First-principles data

We ran r2SCAN on Ga3RuDy (space group Pm-3m) and found that its reflectivity at 450 nm is 50 %, its reflectivity at 550 nm is 54 %, its reflectivity at 633 nm is 55 % and its reflectivity at 650 nm is 56 %.
When InZn6Au12 (space group R-3) is calculated with r2SCAN, the Au 5d partial density of states at the Fermi level per eV per Au atom is 0.069, the Zn 3d partial density of states at the Fermi level per eV per Zn atom is 0.005, the In 5s partial density of states at the Fermi level per eV per In atom is 0.11 and the In 5p partial density of states at the Fermi level per eV per In atom is 0.44.